DFT results

Task: estimate the DFT-LDA result for w-Al₀.₇₅Sc₀.₂₅N:Y with Y at 16.7% of cation sites ((0001) film at -3% biaxial strain, one quasi-random Al28Sc12Y8N48 cell, uniform polarization reversal through the layered hexagonal structure) (remark: not checked against measurements).
Answer: transition-state energy for polarization switching, relative to the initial polar state 360.7 meV per formula unit and ΔE between final and initial polarization states, E_final − E_initial, with dopants kept on their original sites -2.8 meV per formula unit

Q: What does transition-state theory with Eckart tunneling on r²SCAN-D4//ωB97X-D3(BJ) give for the gas-phase ligand exchange SiBr4 + Al(CH3)2Cl → SiBr3Cl + Al(CH3)2Br (remark: not checked against measurements)?
A: The log10(k_∞/cm³ molecule⁻¹ s⁻¹) at 100 °C is -24.1, the log10(k_∞/cm³ molecule⁻¹ s⁻¹) at 200 °C is -22.2, the log10(k_∞/cm³ molecule⁻¹ s⁻¹) at 300 °C is -20.9 and the log10(k_∞/cm³ molecule⁻¹ s⁻¹) at 400 °C is -20.0.

Q: What does ωB97X-D3(BJ) give for the reactant complex of the gas-phase ligand exchange Ir(CH2CHCH2)(CO)3 + AlCl3 → IrCl(CO)3 + Al(CH2CHCH2)Cl2 (singlet)?
A: The S_rel (298 K, 1 bar, separated reactants as zero) is -186.3 J/(mol K), the length of the additional Ir-Al bond between the two reactants is 2.62 Å, the Mayer bond order of the extra iridium–aluminum bond connecting the two reactant fragments is 0.36 and the Hirshfeld charge of the first reactant fragment is 0.48 e.

Task: estimate the rev-vdW-DF2 result for CH3N adsorbed on Si-terminated MnP-type RhSi(011) (axes b < a < c) (remark: this method missed its lab check).
Answer: formation energy taking CH₄(g), NH₃(g) and H₂(g) as reference states 1.37 eV

Task: estimate the scalar-relativistic Hartree-Fock result for an isolated system of one neutral silver atom and one neutral antimony atom (lowest electronic state found, relative to the separate atoms) (remark: not checked against measurements).
Answer: interatomic potential at 2.4 Å 0.067 eV

Task: estimate the transition-state theory on rev-vdW-DF2//r²SCAN+rVV10 result for bis(ethylcyclopentadienyl)ruthenium adsorbed on a full inhibitor layer of C6H6 (bound by C6H6 → C6H6*; 2.5 per nm²), less one molecule per cell, on Ru (0001), bare (1.57 nm² cell, gas at 10 Pa) (remark: not checked against measurements; with estimated vibrations).
Answer: common logarithm of the fraction of sites occupied by the intact molecule at equilibrium at 250 °C, disregarding reactions -7.8

Task: estimate the ωB97X-D3(BJ) result for gaseous IrFCl2⁺ (doublet, cation of: dichlorofluoroiridium) (remark: a ground state's spin is unsure).
Answer: lowest Hirshfeld spin population among the chlorine atoms -0.03 and highest Hirshfeld spin population among the chlorine atoms 0.18

Q: What does DFT (PBEsol) give for random substitution of aluminum by phosphorus in Al (Fm-3m) (12.0 per 100 lattice sites)?
A: The atomic RMSD from ideal lattice sites is 0.21 Å and the largest principal strain against the perfect crystal at equal volume (in any cell, uncertain by up to 2 points) is 1.4 %.

Task: estimate the r²SCAN+rVV10 result for a free-standing (101) film of 16 cation layers cut from polar orthorhombic (Pca21) HfO2 (polar axis c, bare, faces named by its polarization as cut) (remark: not checked against measurements; the film left that phase as it relaxed, and what it became depends on the search; the phase may yet survive in DFT; a lower form may have been missed; the k-mesh can miss a band edge).
Answer: ionization potential of the positively poled surface 5.47 eV, ionization potential (IP) of the negative polar face 5.79 eV, EA of the positively polarized surface 2.17 eV, P− surface electron affinity 2.49 eV and calculated bandgap energy (counting any surface states) 3.30 eV

Task: estimate the r²SCAN+rVV10 result for tetragonal ZrO₂ in P42/nmc with La at 3.12% and Gd at 3.12% of the cation sites and O vacancies at 1.56% of the O sites for charge neutrality (stress-free, one quasi-random Zr30LaGdO63 cell).
Answer: mean atomic charge of La from Bader analysis 2.14 e, mean atomic charge of Zr from Bader analysis 2.69 e, mean atomic charge of Gd from Bader analysis 2.23 e and mean atomic charge of O from Bader analysis -1.35 e

Q: What does LAK on r²SCAN geometries give for an O atom (neighbours Ga at 1.83 Å (which has 4 O), Ga at 1.84 Å (4 O), In at 2.25 Å (6 O); 2.84 Å from the defect) at interstitial H (charge -1; as H on metal; nearest metals In at 1.7 Å, Zn at 2.5 Å, Ga at 2.7 Å, Ga at 2.7 Å and Ga at 3.6 Å) in amorphous InGaZnO4 (cooled at 3 K/ps) (remark: such values missed their lab check; a learned potential made the glass; usually not the lowest form at this charge; includes a lasting rearrangement of the glass)?
A: The nuclear quadrupole coupling constant C_Q of ¹⁷O is 4.74 MHz and the electric field gradient asymmetry parameter is 0.47.

Task: estimate the scalar-relativistic ωB97M-V result for an isolated system of one neutral nitrogen atom and one neutral tin atom (lowest electronic state found, relative to the separate atoms) (remark: not checked against measurements).
Answer: interatomic potential at 1 Å 57.92 eV, interatomic potential at 1.1 Å 35.61 eV, interatomic potential at 1.2 Å 20.83 eV, interatomic potential at 1.3 Å 11.18 eV, interatomic potential at 1.4 Å 5.045 eV and interatomic potential at 1.5 Å 1.299 eV

Q: What does r²SCAN+rVV10 on rev-vdW-DF2 geometries give for an ordered monolayer of the thiol C12H23F3S (R-SH → RS* + ½ H2, R = 12,12,12-trifluorododecyl) on bare Cu(100) (remark: not checked against measurements; without the metal adatoms that real thiolates bind; a small difference, which magnifies errors)?
A: The ΔE_rxn per additional molecule for a coverage change from 3.16 to 3.94 nm⁻² (exothermic if negative) is -3.0 eV and the ΔE_rxn per additional molecule for a coverage change from 3.94 to 4.51 nm⁻² (exothermic if negative) is -2.1 eV.

Q: What does r²SCAN+rVV10 give for the band of the antisymmetric N-H stretch of weakly hydrogen-bonded NH2 bonded to Al and Hf (one mode per cell) at the reacting site after the step N-H* + Hf(NMe2)4 → N-Hf(NMe2)3* + HNMe2 on NH₂/H-terminated AlN(10-10) (one NH₂ on each surface Al, one H on each surface N) (0.9 nm² cell) (remark: noisy force constants; the product may have lower forms; rough for a hydrogen-bonded group)?
A: The anharmonic wavenumber estimated from a Morse potential is 3287 1/cm.

Q: What does a collision-limit estimate on r²SCAN-D4//PBE0-D3(BJ) give for the gas-phase reaction Ag(NH2) → Ag + NH2 (remark: not checked against measurements)?
A: The log10 k_∞ (s⁻¹), upper bound, 200 °C is -3.8, the log10 k_∞ (s⁻¹), upper bound, 300 °C is -0.4 and the log10 k_∞ (s⁻¹), upper bound, 400 °C is 1.9.

Q: What does ωB97X-D3(BJ) give for the gas-phase ligand-exchange reaction TiBr₄ + Al(CH₃)₃ → Ti(CH₃)Br₃ + Al(CH₃)₂Br?
A: The S(TS) − ΣS(isolated starting reactants) at 298 K and 1 bar for step 1 of 2 on the singlet path is -172.2 J/(mol K) and the ΔE_ZPE (separated reactants → transition state of singlet step 1 of 2) is 5.2 kJ mol⁻¹.

Q: What does HSE06 hybrid DFT give for N on S's site beside N on S's site in the same plane in free-standing monolayer 2H-WS2 (remark: such values missed their lab check)?
A: The (-1/-2) CTL above the VBM is 2.19 eV, the (-1/-2) CTL below the CBM is 0.17 eV and the (-1/-2) charge transition level relative to the vacuum level is -3.93 eV.

Task: estimate the optB88-vdW//rev-vdW-DF2 result for the reaction WCl* → W* + Cl* on W(110) (remark: this method puts whole depositions too far uphill).
Answer: ΔE of reaction with adsorbates at infinite separation 0.03 eV

Task: estimate the LAK ΔSCF on r²SCAN geometries result for a Ti atom (bonded to 3 N at 2.05 to 2.14 Å, 1 O at 2.19 Å and 1 Hf at 3.46 Å; in the electrode's outer plane that the polarization points away from) in a stack of TiN(111)/orthorhombic Hf₀.₅Zr₀.₅O₂/TiN(111) stack (remark: atoms' shifts narrowly missed their lab check; one small model of the interface; the stack's own moments are left out).
Answer: Ti 2p3/2 binding energy relative to the Fermi level, calibrated to one measured line 454.58 eV and Ti 2p core-level shift relative to the mean binding energy inside the electrode -0.40 eV

Q: What does HSE06 + one-dimensional multiphonon theory give for chromium incorporated on the silicon sublattice (Cr_Si) in zinc-blende Si₀.₅Ge₀.₅ (F-43m) (an ordered alloy, net spin 2 μB at charge 0 and 3 μB at charge -1) (remark: may be a broken-symmetry spin state; from an extrapolated curve; other routes probably dominate; such values missed their lab check badly, and real capture can be far faster)?
A: The σ_n (direct multiphonon, 300 K, q = 0) is 5.5e-19 cm², the σ_n (direct multiphonon, 150 K, q = 0) is 3.6e-21 cm², the σ_n (direct multiphonon, 450 K, q = 0) is 5.3e-18 cm², the direct multiphonon electron capture coefficient at 300 K for the defect in charge state 0 is 1.1e-11 cm³/s, the apparent activation energy for thermally activated electron capture, from σ_n(T) near 300 K, capture at charge 0 is 0.16 eV and the hole capture cross-section σ_p at 300 K via direct multiphonon emission, defect charge q = -1 before capture is 8.8e-20 cm².

Q: What does DFT-LDA give for polar orthorhombic (Pca21) HfO₂ with Y on 6.25% of the cation sites and Ta on 6.25% of the cation sites ((001) film at +2% biaxial strain, one quasi-random Hf28Y2Ta2O64 cell, single domain, axis 1 the long one and 3 along the polarization as counted from fluorite) (remark: not checked against measurements)?
A: The stiffness tensor element c11 is 316 GPa, the stiffness tensor element c22 is 385 GPa, the stiffness tensor element c33 is 356 GPa, the stiffness tensor element c23 is 118 GPa, the stiffness tensor element c13 is 95 GPa and the stiffness tensor element c12 is 107 GPa.

Q: What does r2SCAN meta-GGA give for the molecular O₂ interstitial defect in amorphous GaZnO (Ga/Zn = 1/1) (at a site beside a void where it rests at charge 0 as a triplet O2 molecule, with O bonded to no metal, and O bonded to Zn at 2.39 Å) (remark: a learned potential made the glass; not checked against measurements, and a related check on crystals missed; one site in one model)?
A: The (0/-2) CTL below the CBM is 0.83 eV, the (0/-1) CTL below the CBM is 0.75 eV and the (-1/-2) CTL below the CBM is 0.90 eV.

Q: What does r2SCAN meta-GGA give for Ag substituting for W in amorphous W₃₆Si₁₄N₅₀ (mean over sites) (remark: a learned potential made the glass)?
A: The Bader charge of Ag is 0.14 e, the atoms-in-molecules (AIM) volume of Ag is 16.5 Å³, the local moment on the Ag atom is 0.0 Bohr magnetons and the nearest-neighbor distance of Ag is 2.23 Å.

Q: What does r²SCAN+rVV10//rev-vdW-DF2 give for the reaction CHCHCHCC* → CHCHCH* + C2* on Si-terminated CoSi2(111) (remark: not checked against measurements)?
A: The ΔE of reaction with adsorbates at infinite separation is 0.48 eV.

Q: What does r2SCAN meta-GGA give for H_i in an Ru(0001)/a-Al₂O₃/Ru(0001) stack (1.1 Å from the electrode's outer plane at interface 1, 10.5×10¹³ per cm²) (remark: one site in one model; not checked against measurements)?
A: The defect formation energy, E_F set by the metal electrode, μ from the total energy of the H₂ molecule is -0.66 eV.

Task: estimate the PBEsol ΔSCF on r²SCAN geometries result for substitutional aluminum complexed with a hydrogen interstitial defect (Al_Si–Hᵢ) in Si (charge 0, atom: Al with 1 H at 1.70 Å and 4 Si at 2.38 to 3.07 Å, part of the defect) (remark: such values missed their lab check, which had only other elements; one k-point can split like atoms by about 0.3 eV).
Answer: Al 2p core-level binding energy shift relative to substitutional Al on the Si site in charge state -1 1.03 eV

Q: What does r²SCAN-D4/SMD//B3LYP-D4 give for the aqueous cleavage of the Ta-O bond of TaO(OH)2-OTaO(OH)2 (a cluster model of Ta2O5) by NH3 (3 further explicit waters, etchant at 1 mol/L, a path on which the metal first binds the new group) (remark: this method missed its lab check; the change with temperature is unreliable; the metal has fewer neighbors than in many solids, so may react far more easily than its film; the metal may hold too few waters; ωB97M-V's barriers on metals are below measured ones; forms with a further bridge, which can be much lower, were left out)?
A: The lg(k/s⁻¹) per bond from Eyring theory at 80 °C and c(etchant) = 1 mol/L is 2.6.

Task: estimate the RPBE on rescaled rev-vdW-DF2 geometries result for the N_Ta defect 4.0 Å beneath the Al-terminated (110) surface of Al₃Ta (N relaxes off the site) (remark: the same calculation in rev-vdW-DF2 missed its lab check on pure metals).
Answer: substitutional incorporation energy (N source: gaseous NH₃ minus 3/2 H₂, Ta sink: crystalline Ta) 2.49 eV

Q: What does PBE0-D3(BJ) give for the gas-phase reaction SbBr3 → SbBr2 + Br?
A: The d_reactant(Sb-Br), leaving ligand is 2.494 Å, the total Mayer-Wiberg bond order to the leaving ligand is 0.91, the inverse compliance constant of the breaking bond is 179 N/m, the net Bader charge on the leaving group in the reactant is -0.45 e and the electronic bond dissociation energy without fragment relaxation is 287 kJ mol⁻¹.

Q: What does r2SCAN meta-GGA give for a suspended (100)-oriented film, 1.04 nm in thickness, of RuAl (Pm-3m) (7 atomic layers, both faces Al-terminated, with 5.6 Cl atoms/nm² adsorbed in an ordered layer on the top face)?
A: The relaxed interlayer spacing d_1,2 (layers numbered from the top) is 1.356 Å, the relaxed interlayer spacing d_2,3 (layers numbered from the top) is 1.533 Å and the relaxed interlayer spacing d_3,4 (layers numbered from the top) is 1.486 Å.

Task: estimate the HSE06 on r²SCAN+rVV10 geometries result for w-Al₀.₆₇Sc₀.₃₃N:B with B at 8.33% of cation sites ((0001) film at -2% biaxial strain, one quasi-random Al28Sc16B4N48 cell) (remark: this method missed its lab check).
Answer: calculated bandgap energy (counting any defect levels) 3.81 eV

Q: What does ωB97M-V//ωB97X-D3(BJ) give for the gas-phase dissociation InMe(NMe2)2⁺ → In(NMe2)2 + CH3⁺ (remark: not checked against measurements)?
A: The 0 K dissociation energy is 5.51 eV.